r2SCAN+D3(BJ) run on NbTe3 in P21/m, No. 11 finished: mean atomic volume = 27.1 Å3/atom
SG4 run on Ca3Zn4 in C2/m, In substituting for Zn (8-fold site), 1 in 20 finished: DOS near E_F (about ±0.4 eV) = 0.672 states/eV per atom
r2SCAN+D4 run on Cd2Hg5Te7 in I-4m2, neutral Hg vacancy (site 3 of 3), 28-atom cell, from the pure elements (remark: doubtful: it includes the strain energy of another functional's geometry) finished: E_f = 1.88 eV
GGA-PBEsol run on Co7Cu in Imm2, (100) surface, 4.9 Å film finished: surface energy = 2.83 J/m^2
PET-OMAD-S (machine-learned potential) run on CaLa2Ir in R-3m finished: formation enthalpy = -0.38 eV atom⁻¹
GGA-PBEsol run on IrPd2Zn5 in I4/mmm, neutral C interstitial, 32-atom cell finished: DOS near E_F (about ±0.4 eV) = 0.289 states/eV per atom
HSE run on HfMoPt4Si6 in Pm, No. 6 finished: DOS near E_F (about ±0.4 eV) = 0.216 states/eV per atom
HSE run on Sc5SiS4 in I4/m, No. 87, Ga_Si center, site fraction 1/4 finished: DOS near E_F (about ±0.4 eV) = 0.328 states/eV per atom
PET-OMat-S (machine-learned potential) run on LaIr2GeP in P4/nmm finished: mean atomic volume = 17.9 Å3/atom
PET-MAD-S 1.6 (machine-learned potential) run on Cu11Ga3 in Pm, No. 6, Cd_Ga center (site 1 of 2), site fraction 1/6 finished: substitution energy = 0.86 eV
r²SCAN run on Mg2CdZn2Se5 in I-4m2, (100) surface, 6.2 Å film finished: surface energy = 0.48 J/m^2
GGA-PBEsol run on InB5P3As3 in Cm, No. 8, V_B^0 center (site 2 of 5), 36 atoms per supercell finished: DOS near E_F (about ±0.4 eV) = 0.100 states/eV per atom
GGA-PBEsol run on Sn3S4Se2, S_Se^0 center in a sheet, 36 atoms per supercell finished: calculated width of the largest electronic gap close to E_F = 1.168 eV, calculated E_gap (HOMO-LUMO) = 1.168 eV
LDA run on Ti2AgAl3 in R-3m, No. 166, Si_Al center, site fraction 1/12 finished: DOS near E_F (about ±0.4 eV) = 0.862 states/eV per atom, max. atomic spin moment m_s = 0.000 Bohr magnetons
HSE run on copper(I) tetracyanoborate in P-43m, No. 215, W_Cu center, site fraction 1/4 finished: calculated E_gap (HOMO-LUMO) = 0.330 eV, total spin moment m_s of the cell = 1 Bohr magnetons, max. atomic spin moment m_s = 0.262 Bohr magnetons
HSE run on (010)-oriented Be2ZnTe3 surface in Cc, No. 9, 6.1-Å-thick slab finished: E_vac − E_CBM = 3.64 eV